1. ordered Ga<sub>0.75</sub>Al<sub>0.25</sub>As (11-20) surface in P3m1, d<sub>slab</sub> = 10.0 Å: PBEsol surface energy 0.63 J/m2
2. ZrTiSi4 in Pmma, (100) surface, 10.8 Å film: PET-OMAD-S (machine-learned potential) surface energy 1.73 J/m2
3. intermetallic RhPt<sub>2</sub>Al<sub>4</sub> (10-11) surface in R-3m, d<sub>slab</sub> = 10.8 Å: PBEsol surface energy 1.88 J/m2
4. ordered BaSe<sub>0.5</sub>Te<sub>0.5</sub> (010) surface in Pmmn, d<sub>slab</sub> = 6.8 Å: SevenNet-0 (machine-learned potential) surface energy 0.19 J/m2
5. Tl2ZnF4 in I4/mmm, (100) surface, 4.1 Å film: r2SCAN surface energy 0.28 J/m2
6. KZrF5 in Immm, (001) surface, 13.7 Å film: SevenNet-l3i5+D3(BJ) (machine-learned potential) surface energy 0.26 J/m2
7. Ti5NbIr6 in Immm, (001) surface, 12.2 Å film: r2SCAN surface energy 2.77 J/m2
8. intermetallic Y<sub>2</sub>IrNi (110) surface in Fm-3m, d<sub>slab</sub> = 11.9 Å: PBEsol surface energy 1.33 J/m2